the gas-phase ligand exchange MoO2F2 + SiH2I2 → MoO2FI + SiH2FI by PW6B95-D3(BJ)//ωB97X-D3(BJ) (remark: not checked against measurements) → reaction enthalpy at 298 K -55.6 kJ/mol
the gas-phase abstraction IrF6 + GeH3 → IrF5 + GeH3F by CCSD(T)//ωB97X-D3(BJ) (remark: the same calculation in ωB97M-V missed its lab check on transition metals' reaction enthalpies; a ground state's spin is unsure; strong spin-orbit coupling is left out) → reaction enthalpy at 298 K -215.7 kJ/mol